BiLa<sub>3</sub>Te<sub>2</sub> (Cmmm)
functional: r²SCAN
remark: 100% if the elements aren't told apart
relative area of the most exposed facet family in the Wulff construction: 34 %

RaCu2BiSb (P4/nmm)
functional: r²SCAN+rVV10
volume per atom: 25.1 A^3/atom

GaAuLi<sub>2</sub>(110) surface (F-43m)
functional: r²SCAN
surface energy σ: 0.88 J m⁻²

B2 CdDy
functional: r²SCAN
crystal density: 8.87 g/cm^3
energy above the lowest-energy combination of other phases: -55 meV per atom
electronic density of states at the Fermi level N(E<sub>F</sub>): 0.93 per eV per atom

RuBiO<sub>4</sub> (P2<sub>1</sub>/c)
functional: r²SCAN
volume per atom: 12.6 A^3/atom

MoNb<sub>2</sub>O<sub>6</sub> (P-31m)
functional: r²SCAN+rVV10
maximum local magnetic moment: 1.57 μ_B
saturation magnetic polarisation J<sub>s</sub>: 0.00 T
energy gain of the FM state over the most stable alternative spin configuration: -31 meV per magnetic atom

SnCs<sub>2</sub>As<sub>2</sub>Se<sub>6</sub>(0001) surface (P-3)
functional: band alignment in G0W0 (on r²SCAN's bands)
E<sub>vac</sub> − E<sub>VBM</sub> at the G0W0 level: 4.43 eV
G0W0 electron affinity of the most stable surface: 3.36 eV

wolframite-type scandium tantalate
functional: HSE06+D3
calculated minimum direct band gap: 5.90 eV
calculated band-gap energy (incl. SOC): 5.89 eV
crystal density: 7.05 g/cm^3
energy above the lowest-energy combination of other phases: -80 meV per atom

Sc<sub>2</sub>S<sub>5</sub>O<sub>13</sub> (P-1)
functional: r²SCAN+rVV10
shear modulus of elasticity: 23 GPa
E-modulus: 56 GPa

SnTi<sub>7</sub>Mg<sub>16</sub>O<sub>32</sub> (C2)
functional: r²SCANh
magnetization M: 0.00 μB per atom

kesterite ZnCu<sub>2</sub>SiTe<sub>4</sub>
functional: r²SCAN+rVV10
formation energy from the elements: -0.21 eV/atom

Sn<sub>4</sub>PdSr<sub>23</sub>O<sub>32</sub> (Cmmm)
functional: r²SCANh
crystal density: 5.05 g/cm^3
energy above the lowest-energy combination of other phases: 64 meV per atom